Relaxed structures from a DFT study of a free-standing 1.23 nm thick (100) film of Ni2Si (Pnma); 30 atomic layers, both faces Ni-terminated and cut 0.63 Å above the next Ni layer

They can include metastable forms, forms that only their symmetry keeps from distorting, and reference structures, such as a clean host or a free molecule. Many lattices were held, and may come from another functional.

A film (20 Ni and 10 Si atoms), relaxed in PBEsol:
30
Lattice="3.6987 0 0 0 7.0085 0 0 0 26.9" pbc="T T F"
Ni 2.774 2.112 7.702
Si 0.925 0.886 8.348
Si 2.774 4.311 8.336
Ni 2.774 6.61 8.343
Ni 0.925 3.099 8.995
Ni 0.925 5.504 9.489
Ni 2.774 1.456 10.029
Ni 2.774 3.926 10.632
Si 2.774 6.225 10.708
Si 0.925 2.664 11.199
Ni 0.925 0.395 11.401
Ni 0.925 4.934 11.993
Ni 2.774 2.047 12.467
Ni 2.774 6.557 13.011
Si 2.774 4.28 13.244
Si 0.925 0.775 13.656
Ni 0.925 3.053 13.889
Ni 0.925 5.551 14.433
Ni 2.774 1.43 14.907
Ni 2.774 3.9 15.499
Si 2.774 6.168 15.701
Si 0.925 2.721 16.192
Ni 0.925 0.422 16.268
Ni 0.925 4.96 16.871
Ni 2.774 1.999 17.411
Ni 2.774 6.603 17.905
Si 0.925 0.807 18.564
Ni 0.925 3.106 18.557
Si 2.774 4.39 18.552
Ni 0.925 5.616 19.198

A film (20 Ni and 10 Si atoms), relaxed in r2SCAN:
30
Lattice="3.6987 0 0 0 7.0085 0 0 0 26.9" pbc="T T F"
Ni 2.774 2.124 7.671
Si 0.925 0.897 8.263
Si 2.774 4.317 8.319
Ni 2.774 6.617 8.327
Ni 0.925 3.1 8.966
Ni 0.925 5.507 9.477
Ni 2.774 1.449 10.016
Ni 2.774 3.926 10.611
Si 2.774 6.221 10.698
Si 0.925 2.651 11.165
Ni 0.925 0.388 11.4
Ni 0.925 4.913 11.992
Ni 2.774 2.061 12.463
Ni 2.774 6.553 12.998
Si 2.774 4.283 13.255
Si 0.925 0.779 13.645
Ni 0.925 3.049 13.902
Ni 0.925 5.565 14.437
Ni 2.774 1.409 14.908
Ni 2.774 3.892 15.5
Si 2.774 6.155 15.735
Si 0.925 2.717 16.202
Ni 0.925 0.421 16.289
Ni 0.925 4.953 16.884
Ni 2.774 2.003 17.423
Ni 2.774 6.604 17.934
Si 0.925 0.813 18.581
Ni 0.925 3.112 18.573
Si 2.774 4.401 18.637
Ni 0.925 5.628 19.229
